DFT results

* bare molybdenum(110), reaction Si(NCO)4 → Si(NCO)3* + NCO* at a full inhibitor layer of butanethiol (bound by BuSH → C4H9S* + ½ H2; 5.9 per nm²), 1.54 nm² supercell: r2SCAN+rVV10 (remark: the inhibitors move aside, over an unknown barrier) Bader charge of the reacting Mo atom at the transition state 0.46 e, Bader charge of the reacting Si atom at the transition state 2.69 e, Bader charge of the reacting N atom at the transition state -1.52 e
* a-MoO3 with 4.1 OH/nm² (Mo native oxide model), reaction [C2H3O2]* + Ru(tmm)(CO)3 → [C2H3O2]Ru(tmm)(CO)2* + CO (Ru(tmm)(CO)3 = tricarbonyl(trimethylenemethane)ruthenium) at a full inhibitor layer of acetic acid (bound by AcOH + OH* → C2H3O2* + H2O; 4.1 per nm²), lateral cell area 1.46 nm², under 10 Pa of gas: transition-state theory on HSE06-D3(BJ)//r2SCAN+rVV10 (remark: not checked against measurements; a structure isn't fully relaxed; from a constrained structure, not a true saddle; one patch of a glass that a learned potential made; the reference layer relaxed to a lower form; with estimated vibrations) log10 of the net rate per site in s⁻¹, ignoring competing reactions (150 °C) -19.2, log10 of the net rate per site in s⁻¹, ignoring competing reactions (250 °C) -15.4, log10 of the net rate per site in s⁻¹, ignoring competing reactions (350 °C) -12.9
* disordered RuO2 layer on Ru(0001), with 3.8 OH per nm² (a model of ruthenium's native oxide), inhibitor layer of butylphosphonic acid (bound by BuPO3H2 + OH* → PC4H10O3* + H2O), 1.57 nm² cell: rev-vdW-DF2//r2SCAN+rVV10 (remark: r2SCAN+rVV10 missed its lab check on layers' densities and losses; its electronic state is in doubt; one patch of a glass that a learned potential made; sensitive to the site) reaction energy per added molecule (from 0 to 0.6 per nm²) -1.62 eV
* a-SiO2 with a surface OH coverage of 4.1 per nm², reaction CoCp(CO)2 → Co(C5H5)(CO)* + CO (CoCp(CO)2 = dicarbonyl(cyclopentadienyl)cobalt) at a full inhibitor layer of acetic acid (bound by AcOH + OH* → C2H3O2* + H2O; 3.4 per nm²), 1.45 nm² supercell: rev-vdW-DF2//r2SCAN+rVV10 (remark: not checked against measurements; one patch of a glass that a learned potential made; the slab has a lower form) reaction energy (from the separated reactants to the adsorbed products) 1.87 eV, reaction energy (from the separated reactants to the separated products) 2.02 eV
* bare tungsten(110), tetrakis(dimethylamido)hafnium adsorbed on a full inhibitor layer of hexanethiol (bound by HexSH → C6H13S* + ½ H2; 6.1 per nm²), 1.48 nm² supercell: optB88-vdW//r2SCAN+rVV10 (remark: not checked against measurements) molecular adsorption energy (negative if bound) -0.71 eV
* a-HfO2 with a surface OH coverage of 6.7 per nm², reaction MoOCl4 → MoOCl4* (in which the surface's O-H bond parts), 1.19 nm² supercell: HSE06-D3(BJ)//r2SCAN+rVV10 (remark: r2SCAN+rVV10 missed its lab check on barriers; a structure isn't fully relaxed; includes a rearrangement of the surface; its electronic state is in doubt; one patch of a glass that a learned potential made; other bonds change too) activation barrier (from the adsorbed state) 1.99 eV
* bare platinum(111), reaction [C5H4N]* + MoCl5 → Cl* + [C5H4N]MoCl4* at a full inhibitor layer of pyridine (bound by pyridine → C5H4N* + ½ H2; 4.2 per nm²), lateral cell area 1.67 nm², under 10 Pa of gas: transition-state theory on rev-vdW-DF2//r2SCAN+rVV10 (remark: not checked against measurements; each molecule is taken to wait as the bound ion; from a constrained structure, not a true saddle; the adsorbed precursor is ionized, so this holds only at about one per cell; the product can fall back, so it assumes a further step that takes 1 s; with estimated vibrations) log10 of the net rate per site in s⁻¹, ignoring competing reactions (250 °C) -17.1, log10 of the net rate per site in s⁻¹, ignoring competing reactions (400 °C) -13.7, log10 of the net rate per site in s⁻¹, ignoring competing reactions (550 °C) -13.4
* bare TiN(100), reaction [C6H5N]H* + Y(MeCp)3 → [C6H5N]Y(MeCp)2* + MeCpH (Y(MeCp)3 = tris(methylcyclopentadienyl)yttrium) at a full inhibitor layer of aniline (bound by aniline → C6H6N* + ½ H2; 4.5 per nm²), 1.78 nm² cell: rev-vdW-DF2//r2SCAN+rVV10 (remark: not checked against measurements; from a constrained structure, not a true saddle) transition-state energy (relative to the separated reactants) 5.21 eV, activation barrier (from the adsorbed state) 5.69 eV
* bare Ru(0001), reaction MoO2Cl2 → MoOCl2* + O* at a full inhibitor layer of butanal (bound by butanal → C4H7O* + ½ H2; 3.8 per nm²), 1.57 nm² cell: rev-vdW-DF2//r2SCAN+rVV10 (remark: not checked against measurements; the inhibitors move aside, over an unknown barrier) reaction energy (from the separated reactants to the adsorbed products) -1.17 eV
* bare Cu(111), reaction Co(iPr-amd)2 → C16H33CoN4* + H* (by C-H scission; Co(iPr-amd)2 = bis(N,N'-diisopropylacetamidinato)cobalt), 1.48 nm² cell: rev-vdW-DF2//r2SCAN+rVV10 (remark: r2SCAN+rVV10 missed its lab check on barriers; a lower, reacted state exists; the adsorbed molecule has a nearly broken bond) activation barrier (from the adsorbed state) 0.91 eV
* a-Si2N2O (NH2: 1.7 nm⁻², OH: 3.4 nm⁻², NH: 3.4 nm⁻²), reaction O-[C3H9Si]* + Ru(EtCp)2 → O-Ru(EtCp)* + [C3H9Si]EtCp (Ru(EtCp)2 = bis(ethylcyclopentadienyl)ruthenium) at a full inhibitor layer of (dimethylamino)trimethylsilane (bound by SiMe3(NMe2) + H* → SiC3H9* + C2H7N; 2.5 per nm²), 1.18 nm² supercell: r2SCAN+rVV10 (remark: not checked against measurements; from a constrained structure, not a true saddle; its edge-sharing tetrahedra may be unusually reactive; one patch of a glass that a learned potential made; the slab has a lower form) transition-state energy (relative to the separated reactants) 4.76 eV, activation barrier (from the adsorbed state) 5.44 eV
* NH2/NH3-terminated AlN(0001) (75%/25% of top-layer Al sites) after N-H* + MoO2Br2 → N-MoO2Br* + HBr, reaction MoO2Br* + H2 → MoHO2* + HBr, lateral cell area 1.00 nm², under 10 Pa of gas: transition-state theory on r2SCAN+rVV10 (remark: not checked against measurements; an unconfirmed saddle; the polar slab has an unscreened field; the precursor's own reaction is doubtful; with estimated vibrations) Arrhenius activation energy of the reaction from the adsorbed state (250 °C) 1.49 eV, log10 of the prefactor of the reaction from the adsorbed state in s⁻¹ (250 °C) 11.6, log10 of the rate constant of the reaction from the adsorbed state in s⁻¹ (250 °C) -2.7, log10 of the reaction probability per collision (250 °C) -15.5
* hydroxylated rutile SnO2(110), with 4.7 terminal OH and 4.7 bridging OH per nm², tricarbonyl(trimethylenemethane)ruthenium adsorbed on a full inhibitor layer of (dimethylamino)trimethylsilane (bound by SiMe3(NMe2) + H* → SiC3H9* + C2H7N; 2.3 per nm²), less one molecule per cell,, 1.29 nm² cell: optB88-vdW//r2SCAN+rVV10 (remark: not checked against measurements; sensitive to the slab's thickness) molecular adsorption energy (negative if bound) -0.88 eV
* a-Si3N4 slab terminated by NH2 (4.3 nm⁻²) and NH (4.3 nm⁻²), bis(N,N'-diisopropylacetamidinato)cobalt adsorbed, 2.33 nm² supercell: transition-state theory on rev-vdW-DF2//r2SCAN+rVV10 (remark: not checked against measurements; one patch of a glass that a learned potential made; the slab has a lower form) Arrhenius activation energy of molecular desorption (250 °C) 1.01 eV, log10 of the rate constant of molecular desorption in s⁻¹ (150 °C) 7.3, log10 of the rate constant of molecular desorption in s⁻¹ (250 °C) 9.6, log10 of the rate constant of molecular desorption in s⁻¹ (350 °C) 11.1, log10 of the rate constant of molecular desorption in s⁻¹ (450 °C) 12.2
* 4H-SiC(0001), with one H on each top Si atom, reaction Si-H* + Ru(PhEt)(Et-chd) → Si-Ru(Et-chd)(PhEt·H)* (Ru(PhEt)(Et-chd) = (1-ethyl-1,4-cyclohexadiene)(ethylbenzene)ruthenium), 0.98 nm² cell, gas at 10 Pa: transition-state theory on optB88-vdW//r2SCAN+rVV10 (remark: r2SCAN+rVV10 missed its lab check on sticking probabilities; a higher saddle may lie on the way; a lower path may exist; crowded by its periodic images; on the hexagonally stacked one of this polytype's two terraces; the product can fall back, so it assumes a further step that takes 1 s; with estimated vibrations) log10 of the net rate per site in s⁻¹, ignoring competing reactions (150 °C) -31.1, log10 of the net rate per site in s⁻¹, ignoring competing reactions (250 °C) -27.7, log10 of the net rate per site in s⁻¹, ignoring competing reactions (350 °C) -25.4, log10 of the net rate per site in s⁻¹, ignoring competing reactions (450 °C) -23.7
* bare Ru(0001) versus 4H-SiC(0001), with one OH on each top Si atom, initial uptake of (1-ethyl-1,4-cyclohexadiene)(ethylbenzene)ruthenium with no inhibitor, precursor pressure of 10 Pa: transition-state theory on optB88-vdW//r2SCAN+rVV10 (no better than guessing on published processes) (remark: r2SCAN+rVV10 missed its lab check on sticking probabilities; first steps on ideal surfaces, not a film's selectivity; the limits are for a further step that takes 1 s or no time; this approach missed its lab check on selectivity; uptake on Ru(0001) may be too high; uptake on hydroxylated SiC is rough) lower limit of log10 of the uptake rate on Ru(0001) over that on hydroxylated SiC (150 °C) 14.2, lower limit of log10 of the uptake rate on Ru(0001) over that on hydroxylated SiC (250 °C) 12.5, lower limit of log10 of the uptake rate on Ru(0001) over that on hydroxylated SiC (350 °C) 11.3, upper limit of log10 of the uptake rate on Ru(0001) over that on hydroxylated SiC (150 °C) 21.4, upper limit of log10 of the uptake rate on Ru(0001) over that on hydroxylated SiC (250 °C) 19.9, upper limit of log10 of the uptake rate on Ru(0001) over that on hydroxylated SiC (350 °C) 17.5
* hydroxylated wurtzite ZnO(0001) (5.6 bridging OH/nm²), HfCl4 adsorbed on a full inhibitor layer of butanethiol (bound by BuSH + OH* → C4H9S* + H2O; 5.5 per nm²), less one molecule per cell,, 1.44 nm² supercell: r2SCAN+rVV10 (remark: the polar slab has an unscreened field) shortest distance from the molecule's Cl to the surface's Zn 2.43 Å, shortest distance from the molecule's Hf to an inhibitor's S 2.72 Å, shortest distance from the molecule's Hf to the surface's O 2.09 Å, height of the precursor's Hf above the undisturbed layer's top heavy atom -3.5 Å, net Bader charge of the adsorbed molecule -0.15 e
* amorphous WO3 with 4.1 OH per nm² (a model of tungsten's native oxide), carrying the product of O-H* + Ru(C6H6)(chd) → O-Ru(C6H6)(chd·H)*, H2 adsorbed, 1.46 nm² supercell: ωB97M-V//r2SCAN+rVV10 (remark: not checked against measurements; one patch of a glass that a learned potential made) molecular adsorption energy (negative if bound) -0.10 eV
* a-Al2O3 with a surface OH coverage of 7.2 per nm², reaction acetone → acetone* (bound by its C and its O, with one of the surface's OH pulled off it and onto the C in the product's settled form), 1.11 nm² supercell: optB88-vdW//r2SCAN+rVV10 (remark: r2SCAN+rVV10 missed its lab check on barriers; a lower path may exist; one patch of a glass that a learned potential made; the slab has a lower form) transition-state energy (relative to the separated reactants) -0.02 eV
* copper native-oxide model Cu2O(100) (5.6 bridging OH nm⁻²) with the O-WF5* formed by O-H* + WF6 → O-WF5* + HF, reaction WF5* + H2 → WHF4* + HF, lateral cell area 1.43 nm², under 10 Pa of gas: transition-state theory on rev-vdW-DF2//r2SCAN+rVV10 (remark: not checked against measurements; the path was followed in a higher electronic state) Arrhenius activation energy of the reaction from the adsorbed state (250 °C) 1.57 eV, log10 of the rate constant of the reaction from the adsorbed state in s⁻¹ (250 °C) -5.0, log10 of the reverse rate constant in s⁻¹ (250 °C) 9.5, Arrhenius activation energy of desorption of the gaseous product (250 °C) 0.37 eV, log10 of the rate constant of desorption of the gaseous product in s⁻¹ (250 °C) 11.6, log10 of the reaction probability per collision (250 °C) -18.1
* wurtzite CoO(0001) with 5.7 bridging OH per nm² (a model of native cobalt oxide), reaction Mo(cht)(CO)3 → C10H7MoO3* + H* (by C-H scission, and then H2O leaves to the gas, taking the surface's OH with it; Mo(cht)(CO)3 = tricarbonyl(cycloheptatriene)molybdenum), lateral cell area 1.40 nm², under 10 Pa of gas: transition-state theory on rev-vdW-DF2//r2SCAN+rVV10 (remark: this method missed its lab check on sticking probabilities; a lower path may exist; this method nearly closes the oxide's gap) log10 of the reverse rate constant in s⁻¹ (250 °C) 8.2, log10 of the reaction probability per collision (250 °C) -8.3
* H/Si0.5Ge0.5(100)-(2×1) (two H per dimer, one on each atom), reaction GeCl4 → GeCl3* + Cl*, 1.22 nm² supercell: rev-vdW-DF2//r2SCAN+rVV10 (remark: not checked against measurements; one random arrangement of the alloy; other bonds change too) reaction energy (from the separated reactants to the adsorbed products) -0.70 eV
* NH2- and H-passivated Si(100)-(2×1) with one of each on every dimer and the NH2 groups lined up on a single side of the row, reaction Si-H* + Ru(tmm)(CO)3 → Si-Ru(CO)3(tmm·H)* (Ru(tmm)(CO)3 = tricarbonyl(trimethylenemethane)ruthenium) at a full inhibitor layer of butanethiol (bound by BuSH + NH2* → C4H9S* + NH3; 3.4 per nm²), less one molecule per cell,, 1.18 nm² supercell: optB88-vdW//r2SCAN+rVV10 (remark: not checked against measurements; its electronic state is in doubt) transition-state energy (relative to the separated reactants) 0.89 eV, activation barrier (from the adsorbed state) 1.71 eV, shift of the transition-state energy by the inhibitor (inhibited less uninhibited surface, each at its best site) -0.23 eV